crystal  symmetry  system  method  result
ScIn17N18  R3m  temperature: 300, grain: 20, mass of: Sc, mass: 89.0  Boltzmann equation in r²SCAN+rVV10, with Sc's mass set to 89  four-phonon scattering fraction for heat-carrying modes at room temperature from the Boltzmann transport equation with r2SCAN and an altered atomic mass for one element 8.4 %; mean free path Λ_50 at which the normalized cumulative κ_lat reaches 0.5 (r²SCAN BTE, one element's mass modified, T = 300 K) 293.9 nm; a-axis lattice thermal conductivity κ_lat at room temperature with mass substitution on one element (r2SCAN, phonon BTE) 67.28 W/(m K); r2SCAN lattice thermal conductivity κ_lat in the b direction at room temperature from the Boltzmann transport equation with one element's mass altered 67.28 W/(m K); c-axis lattice thermal conductivity at room temperature from the Boltzmann transport equation in r2SCAN with the atomic mass of one element altered 80.88 W/(m K); mean phonon thermal conductivity κ_ph for 20 nm grains at room temperature from the Boltzmann transport equation with r2SCAN force constants and an altered mass for one atomic species 8.95 W/(m K)
CaGa2Te2S2  R-3m  -  G0W0 with spin-orbit coupling  calculated band gap E_g 2.41 eV
CsMnGaF7 (20-1)  C2  -  r²SCAN  surface formation energy 0.43 J/m^2
MgInGaTe2Se2  R3m  wavelength: 430, thickness: 400, diameter: 20, bias: 0.8, gap: G0W0, bands: semilocal  AMSET (on r²SCAN's bands)  electron mobility in the photodiode 135.9 cm²/(V s); hole mobility in the photodiode 70.6 cm²/(V s)
LiRu2Si  Fm-3m  -  r²SCAN  magnetization M 0.00 μB/atom
Pb3Sn2  Cmcm  -  r²SCAN  E_f 0.08 eV per atom
ICl3  Pnma  -  HSE06+D3  highest Γ-point phonon frequency without LO–TO splitting (HSE06) 380 cm⁻¹
Au2GaAlS4  P2/m  -  r²SCANh  average volume per atom 19.7 A^3/atom
NaAgIn2O4  P63/mmc  -  r²SCAN  density ρ 6.51 g/cc; E_hull (compound itself excluded from the hull) 0 meV per atom; energy of cohesion 4.07 eV per atom
LiMgCr(PO4)2  Cm  temperature: 300  r²SCAN+U  Γ_4ph/Γ_total of heat-carrying phonons at room temperature (r2SCAN+U, BTE) 6.1 %; MFP above which phonons contribute half of κ_L at room temperature from the Boltzmann transport equation with r²SCAN+U 38.1 nm
Sc4AsS3  I4/mmm  -  r²SCAN  electrical resistivity at 300 K 27.0 μΩ-cm
Gd2Mn2Ni5Cu3  Cmcm  -  r²SCAN  density ρ 8.69 g/cc; E_hull (compound itself excluded from the hull) 8 meV per atom; energy of cohesion 4.39 eV per atom; electronic density of states at the Fermi level N(E_F) 0.52 per eV per atom